Calculated properties

| compound | symmetry | functional | remark | energy of mixing from TaTiCo6 and TaTiRu6 in the Pmm2 structure [meV/atom] |
|---|---|---|---|---|
| Co5RuTaTi | Pmm2, #25 | r²SCAN | doubtful: the cell and its end members may not have kept one structure | 113.7 |